Computed values

crystal	symmetry	theory	result
orthorhombic K3RbBr4	Cmmm, #65	r2SCAN+rVV10	theoretical smallest valence-to-conduction band separation at the same k-point 4.98 eV
Bi4Ru6O19	P1	DFT-HSE06	theoretical smallest valence-to-conduction band separation at the same k-point 0.92 eV
KYP4O12	C2/c	DFT-HSE06	theoretical smallest valence-to-conduction band separation at the same k-point 7.48 eV; theoretical electronic band gap E_g with SOC included 7.48 eV
rhombohedral HgCaO2	R-3m, #166	DFT-HSE06	theoretical smallest valence-to-conduction band separation at the same k-point 4.25 eV; theoretical electronic band gap E_g with SOC included 3.74 eV; theoretical smallest same-k valence-to-conduction gap with SOC 4.18 eV
monoclinic MoV2Te5Se	Cm, #8	DFT-HSE06	theoretical smallest valence-to-conduction band separation at the same k-point 0.37 eV
trigonal ScMnAgBr6	P-31c, #163	r2SCAN+U+rVV10	theoretical smallest valence-to-conduction band separation at the same k-point 2.61 eV
triclinic C6H18CoHgN4S5Sb2	P-1, #2	r2SCAN+rVV10	theoretical smallest valence-to-conduction band separation at the same k-point 2.08 eV; theoretical electronic band gap E_g with SOC included 2.04 eV
orthorhombic Cd3BO7P	Pna21, #33	DFT-HSE06	theoretical smallest valence-to-conduction band separation at the same k-point 4.02 eV; theoretical electronic band gap E_g with SOC included 3.91 eV